Calculated properties

With r2SCAN+rVV10, we obtain for a surface Al atom (bonded to 6 Ni and 2 Al, and to F of the adsorbate; 0.3 Å above the adsorbate-free surface's top heavy atom) beside adsorbed atomic F on bare NiAl(110) (coverage 1.08 per nm²) a smallest bond length d(Al–Ni) of 2.55 Å, a longest Al-Ni bond distance of 2.71 Å, a r(Al-Al) of 2.90 Å and a distance from surface Al to the bonded F atom of the adsorbate of 1.68 Å.